Computed values

[SevenNet-0 (machine-learned potential)] Ni3Sn2Bi2 (No. 8), uniaxial strain ∥ [100]: -2%: V/N = 20 Å^3/atom